Calculated properties

GGA-PBEsol predicts that a neutral selenium vacancy defect in NaCrSe₂ in P3̄m1 (cell size N_atoms = 36) has a calculated largest Eg near the Fermi energy of 0.294 eV and a calculated energy separation between the highest filled and lowest empty states of 0.000 eV.
GGA-PBEsol gives the (010) surface of CoFe in Cmme (4.0 Å film) an average nearest-neighbor distance of 2.356 Å, a film thickness t from the outermost nuclear positions of 1.966 Å and a shortest interatomic distance of 2.313 Å.
r2SCAN+D3(BJ) gives RhZn2Ga in P63/mmc a ΔHf of -0.36 eV per atom.
r²SCAN gives neutral antisite aluminum on the gallium sublattice (site 2 of 2) in InGa₄AlN₆ in R3 (24-atom supercell, elemental reference states) an E_f of -2.01 eV.
GGA-PBEsol gives Sc₄InSnC₂(112̄0) surface in P6̄m2 (5.0 Å slab) (remark: doubtful) an electronic density of states near the Fermi level (within about 0.2 eV) of 0.367 states/eV per atom.
DFT-LDA gives the (11-20) surface of Ag4CuIn3 in P3m1 (4.6 Å film) (remark: doubtful) an electronic density of states near the Fermi level (within about 0.2 eV) of 0.401 states/eV per atom.
vdW-DF3-opt2 gives SrP₂(001) surface in P2₁/c (11.9 Å slab) (remark: doubtful: it includes the strain energy of another functional's geometry) a surface energy γ of 0.84 J/m^2.
mBEEF gives Ga4AlP4As in I-4m2 a CBM effective mass of 0.37 m_e.
HSE gives a slab cut parallel to the (100) plane of Mg₂LaZn₂ (film thickness ~9 Å, plane indexed on the ordered lattice, Ce replacing the outermost La atoms) a vacuum work function of 3.36 eV.
GGA-PBEsol predicts that a neutral As vacancy (site 5 of 6) in Ga3Al5As8 in Pmm2 (64-atom cell, from the pure elements) has an E_f of 3.55 eV.
HSE gives Sn4Bi2P in R-3m an electronic density of states near the Fermi level (within about 0.4 eV) of 0.353 states/eV per atom.
HSE gives LiNaPb2Br5Cl in P1 a ΔHf of -1.35 eV per atom.